Simulation summary

Formula & System & Method & Remark & Excess stress per surface in the direction of the 5.27 Å cell edge (positive values tensile) [N/m] & Surface excess stress per side of the slab, at right angles to the 5.27 Å cell axis (negative if compressive) [N/m] & Excess shear stress per face along the 5.27 Å cell edge (absolute value) [N/m] \\
\hline
a free-standing (011) film of 8 cation layers cut from polar orthorhombic (Pca21) ZrO2 & polar axis c, with 2 × (O replaced by 2 F) on each face per 38 Å² cell & r2SCAN+rVV10 & not checked against measurements; includes the effect of the field from its faces' net charge; it may have no barrier to the lower form; only metastable & -1.23 & -1.79 & 0.06 \\